Calculated properties

formula  space group  system  experiment  theory  result
LiAlO2  P63mc  -  LiAlO2 (phase not stated): density = 2.554 g/cm³  DFT (r2SCAN)  calculated density 3.38 g cm⁻³; E$_{coh}$ per atom 5.64 eV per atom
Ba3O(CO4)  C2/c  -  -  G0W0@r²SCAN  minimum direct band gap E$_g$ (G0W0 on r2SCAN) 5.84 eV; G₀W₀/r²SCAN gap difference E$_g$(direct) − E$_g$(fundamental) 0.00 eV
Na5NiS4  P21/m  -  -  DFT (r2SCAN)  E$_{form}$ -1.0 eV per atom
RbK5Na4Lu14O26  Pm  -  -  r²SCANh  E$_{form}$ -3.2 eV per atom
Cs2NaMoCl6 double perovskite  Fm-3m  -  -  r²SCAN+rVV10  maximum atomic magnetic moment μ$_{max}$ 2.04 Bohr magnetons; μ_0M_s 0.00 T; FM stabilisation energy against the most favourable competing order -5 meV per magnetic atom
CsRbAu$_2$I$_6$  Cm, monoclinic  -  -  HSEsol  V/N 41 Å³ per atom
Ca$_2$PdCuAs$_2$  P$\bar{6}$m2, hexagonal  treated as non-magnetic  -  DFT (r2SCAN)  calculated density 5.30 g cm⁻³; E$_{coh}$ per atom 3.96 eV per atom; DOS(E$_F$) 0.303 per eV per atom
NbNiGa  F$\bar{4}$3m, cubic  -  -  DFT-PBE  E$_{form}$ -0.4 eV per atom
NiMn$_2$VO$_6$  R$\bar{3}$, rhombohedral  -  -  r²SCAN+rVV10  calculated density 5.43 g cm⁻³; energy relative to the most stable decomposition products 24 meV per atom; E$_{coh}$ per atom 5.50 eV per atom; DOS(E$_F$) 0.09 per eV per atom
LaRh$_2$Ge$_2$  P4/nmm, tetragonal  -  -  DFT (r2SCAN)  net magnetic moment μ 0.0 μB/atom
Cs$_3$MnFeS$_4$  P1, triclinic  -  -  DFT-PBE  E$_{form}$ -1.0 eV per atom
MnPdCl$_6$  R$\bar{3}$, rhombohedral  -  -  r²SCAN+U  net magnetic moment μ 0.0 μB/atom